Computed values

According to r²SCAN ΔSCF on r²SCAN+rVV10 geometries, a surface O atom (bonded to Hf, and to Si of the adsorbate; accepting an H bond from O; 0.3 Å below the adsorbate-free surface's top heavy atom) beside the adsorbed product of the step O-H* + SiH2(NEt2)2 → O-SiH2(NEt2)* + HNEt2 on hydroxylated monoclinic HfO2(-111), with 2.3 terminal OH, 2.3 bridging OH and 2.3 H2O per nm² (coverage 0.76 per nm²) (remark: its lab check passed, but had no case like this; the product may have lower forms) has an O 1s core ionization energy (relative to the vacuum level of the surface with no adsorbate, calibrated using one experimental peak) of 535.56 eV, an O 1s chemical shift referenced to the substrate's own O 1s line of 0.82 eV, an initial-state contribution to the O 1s core-level shift relative to the substrate peak of 0.15 eV and a relaxation contribution to the O 1s chemical shift with respect to the substrate peak of 0.67 eV.